Simulation summary

| compound | space group | system | functional | remark | surface energy σ [J/m^2] |
|---|---|---|---|---|---|
| Zr3O2(10-11) | R-3c, No. 167 | 13.8 Å thick | r²SCAN+D3(BJ) | - | 2.1 |
| ordered Cd0.5Zn0.5S0.5Se0.5(100) | Pmn2_1, No. 31 | 14.2 Å thick | GGA-PBEsol | - | 0.4 |
| YHOSe(100) | P2_1/m, No. 11 | 10.3 Å thick | r²SCAN+D3(BJ)-ATM | - | 0.6 |
| W2Mo(101) | I4/mmm, No. 139 | 11.9 Å thick | r²SCAN+SOC | - | 3.9 |
| ordered Y2AgIn0.5Ga0.5(11-20) | R-3m, No. 166 | 12.8 Å thick | r²SCAN | - | 1.1 |
| TaAu5(100) | C2/m, No. 12 | 11.9 Å thick | EAM (force field) | - | 0.7 |
| cobalt arsenide sulfide(010) | Pmn2_1, No. 31 | 9.1 Å thick | r²SCAN+SOC | doubtful: it includes the strain energy of another functional's geometry | 1.9 |
| Ti2Mo3 | R-3m | (11-20) surface, 6.6 Å film | BEEF-vdW | doubtful: it includes the strain energy of another functional's geometry | 2.5 |
| Co3Al4 | R3m | (11-20) surface, 4.1 Å film | MEAM (force field) | - | 1.5 |
| Sr2YSbO6(010) | P2_1/c, No. 14 | 11.7 Å thick | r²SCAN | - | 1.4 |
| CrTiHfN3(11-20) | P3m1, No. 156 | 4.6 Å thick | HSE06 | not the ground state; doubtful: it includes the strain energy of another functional's geometry | 2.7 |
| TaW2Mo(110) | F-43m, No. 216 | 6.7 Å thick | rev-vdW-DF2 | doubtful: it includes the strain energy of another functional's geometry | 3.5 |
| YPtZnAl2(100) | I4mm, No. 107 | 10.2 Å thick | r²SCAN | - | 1.5 |
| Ta5Sb4(001) | I4/m, No. 87 | 7.0 Å thick | PET-OMat-S (machine-learned potential) | - | 1.6 |
| Ag4SiSe4(010) | Cm, No. 8 | 13.2 Å thick | GGA-PBEsol | - | 0.3 |
| CdHg2S3(100) | Imm2, No. 44 | 10.4 Å thick | r²SCAN+SOC | doubtful: it includes the strain energy of another functional's geometry | 0.3 |
| silver gallium ditelluride(11-20) | R3m, No. 160 | 8.9 Å thick | r²SCAN+SOC | - | 0.1 |
| La4N2O(11-20) | R-3m, No. 166 | 5.4 Å thick | GGA-PBEsol | - | 1.1 |
| ordered LaHf0.5Zr0.5Pt(001) | Ibam, No. 72 | 9.3 Å thick | r²SCAN+SOC | doubtful: it includes the strain energy of another functional's geometry | 1.4 |
| Zr2NbBi | P4/mmm | (110) surface, 7.8 Å film | r²SCAN | - | 1.3 |
| TiMo8 | C2/m | (100) surface, 18.0 Å film | SG4 | doubtful: it includes the strain energy of another functional's geometry | 3.5 |
| AuSn4(110) | I4_1/a, No. 88 | 6.6 Å thick | GGA-PBEsol | - | 0.5 |
| Cs4TlCl5(110) | I4, No. 79 | 7.6 Å thick | MACE-MPA-0 (machine-learned potential) | - | 0.2 |
| HgZn4S2Te3 | R3m | (11-20) surface, 4.1 Å film | r²SCAN | - | 0.1 |